In$_3$FeSc$_3$Ge$_2$ (space group No. 157), neutral In-on-Sc antisite, 27-atom supercell, referenced to the pure elements
functional: HSE06
remark: doubtful: it includes the strain energy of another functional's geometry
defect formation energy: 2.5 eV

Bi$_9$La$_2$Sr (space group No. 123), neutral La self-interstitial, 24-atom supercell, referenced to the pure elements
functional: vdW-DF2
remark: doubtful: it includes the strain energy of another functional's geometry
defect formation energy: 3.1 eV

BeGaAlSe4 (space group I-4), neutral Al vacancy, 56-atom cell, from the pure elements
functional: WC
remark: doubtful: it includes the strain energy of another functional's geometry
defect formation energy: 5.0 eV

Fr2NaAsBr6 (space group Fm-3m), neutral Fr vacancy, 40-atom cell, from the pure elements
functional: PBEsol
defect formation energy: 4.6 eV

MnNaCs$_2$H$_6$ (space group No. 164), neutral missing Mn atom, 60-atom supercell, referenced to the pure elements
functional: r2SCAN
defect formation energy: 1.7 eV

Zn$_7$AuY$_2$ (space group No. 115), neutral missing Zn atom (site 4 of 5), 30-atom supercell, referenced to the pure elements
functional: HSE06
remark: doubtful: it includes the strain energy of another functional's geometry
defect formation energy: 0.9 eV

Ga9NAs8 (space group P31m), neutral As interstitial, 36-atom cell, from the pure elements
functional: PBEsol
remark: doubtful
defect formation energy: 2.2 eV

PtZrHfTe$_6$ (space group No. 156), neutral missing Te atom (site 4 of 6), 36-atom supercell, referenced to the pure elements
functional: MACE-MPA-0 (machine-learned potential)
remark: doubtful: it includes the strain energy of another functional's geometry
defect formation energy: 1.5 eV

Sr2Ir4ZnSn3 (space group P-4m2), neutral Sn vacancy (4-fold site), 30-atom cell, from the pure elements
functional: r2SCAN
defect formation energy: 2.8 eV

Cu$_2$AgAu (space group No. 47), neutral missing Cu atom, 32-atom supercell, referenced to the pure elements
functional: optPBE-vdW
remark: doubtful: it includes the strain energy of another functional's geometry
defect formation energy: 0.2 eV

Ag$_2$SbBS$_4$ (space group No. 31), neutral B-on-S antisite (site 1 of 3), 32-atom supercell, referenced to the pure elements
functional: HSE06
remark: doubtful: it includes the strain energy of another functional's geometry
defect formation energy: 3.7 eV

In$_6$Ni$_3$Pd (space group No. 156), neutral C interstitial, 30-atom supercell, referenced to the pure elements
functional: r2SCAN
remark: doubtful
defect formation energy: 3.5 eV

MgCa$_4$Te$_5$ (space group No. 166), neutral missing Te atom (site 1 of 3), 30-atom supercell, referenced to the pure elements
functional: PET-MAD-S 1.6 (machine-learned potential)
defect formation energy: 4.4 eV

Al$_2$ZnCuY (space group No. 107), neutral missing Zn atom, 25-atom supercell, referenced to the pure elements
functional: MACE-MPA-0 (machine-learned potential)
defect formation energy: 1.3 eV

InAlAs2 (space group Amm2), neutral Al-on-As antisite (next to 1 Al, 1 As and 2 In), 48-atom cell, from the pure elements
functional: PBEsol
defect formation energy: 0.0 eV

Hf$_3$SSe$_3$Te$_2$ (space group No. 156), neutral missing S atom, 36-atom supercell, referenced to the pure elements
functional: MS-PBEl
remark: doubtful: it includes the strain energy of another functional's geometry
defect formation energy: 4.3 eV